Computed values

With DFT-PBE, we obtain for ZrSiC2 [No. 156] (+1% uniaxial strain parallel to [1-100]) (remark: doubtful) a mean electronic dielectric constant ε_∞ of 16.06 and a directionally averaged long-wavelength refractive index of 4.008.
Calculations on RuCo3Ge2Si2 [Cm] (-2% biaxial strain in the (001) plane) with optB86b-vdW yield a DOS within ~0.2 eV of E_F of 0.565 states/eV per atom.
With HSE06@PBE, we obtain for Hf3Si3N8 [R3] a computed E_g (direct) of 4.053 eV.
With PET-OMat-S (machine-learned potential), we obtain for WTiNb2Ta2N6 [No. 174] a second-order elastic constant C44 of 165.6 GPa, a ν_VRH of 0.266, a longitudinal sound speed in the polycrystalline material of 6.811 km/s, a transverse sound velocity v_t of the polycrystalline aggregate of 3.847 km/s and a Θ_D (elastic) of 567.2 K.
Calculations on Mg4As2O9 [P-3] (P-3 order with 67% unlike pairs) with DFT-r2SCAN yield a direction-averaged hole mass m_h (harmonic mean) of 2.445 m_e.
Calculations on ordered CdS0.5Se0.5 [No. 129] with DFT-PBEsol yield an average volume per atom of 21.1 A^3/atom.
Calculations on Sn2Ag3Cu3 [No. 99] with DFT-r2SCAN yield a unit-cell parameter a of 3.292 Å, a c of 12.38 Å, a crystal density of 9.301 g/cm^3, a mean nearest-neighbor separation of 2.743 Å, a shortest Sn nearest-neighbour distance of 2.802 Å and a longest Sn bond length in the first coordination shell of 3.560 Å.
Calculations on CuZn2ScSe4 [I-42m] with DFT-HSE06 yield a computed E_g (direct) of 2.593 eV.
With DFT-r2SCAN, we obtain for ZnCaO2 [No. 156] (remark: doubtful: the cell isn't fully relaxed) a computed energy gap of 2.02 eV.
With DFT-PBE, we obtain for CoIrRu2CuAl5 [Pm] a DOS within ~0.2 eV of E_F of 0.312 states/eV per atom, a spin polarization around the Fermi energy of -1.12 % and a maximum site-projected spin moment of 0.232 μ_B.
With DFT-PBEsol, we obtain for SrSnHf2O6 [P4/mmm] (at 2 GPa) a unit-cell parameter a of 4.098 Å, a c of 8.200 Å, a crystal density of 7.952 g/cm^3, a mean nearest-neighbor separation of 2.216 Å, a shortest Hf nearest-neighbour distance of 2.049 Å and a longest Hf bond length in the first coordination shell of 2.051 Å.
With LAK, we obtain for brookite TiO2 a computed energy gap of 2.94 eV. Experimentally, TiO2 (Pbca) has a band gap of 3.2 eV (brookite).
Calculations on SnGe4S3Te2 [R3m] (-3% uniaxial strain along [1-100]) with rev-vdW-DF2 yield a unit-cell parameter a of 3.948 Å, a c of 52.19 Å, a crystal density of 5.278 g/cm^3, a mean nearest-neighbor separation of 2.664 Å, a shortest Te nearest-neighbour distance of 2.779 Å and a longest Te bond length in the first coordination shell of 3.207 Å.
With DFT-PBE, we obtain for RuPtCoTi [No. 47] an E_form of -0.49 eV per atom.
With DFT (LDA), we obtain for ordered Ta0.75Nb0.25S1.75Se0.25 [No. 156] (remark: doubtful) a DOS within ~0.4 eV of E_F of 0.658 states/eV per atom.
Calculations on LuSiGeNbO8 [I-4m2] (at 8 GPa) with DFT-PBE yield a lowest zone-centre optic mode frequency (negative when imaginary) of 68.31 cm^-1, a mean electronic dielectric constant ε_∞ of 4.628, a directionally averaged long-wavelength refractive index of 2.151 and an extraordinary minus ordinary refractive index of 0.083.